First-principles data

With SevenNet-0 (machine-learned potential), we obtain for MgZnTi₂O₆ (R3, #146) an E_mix (ref. ZnTiO₃ and MgTiO₃, both R3̄) of -2.326 meV per atom.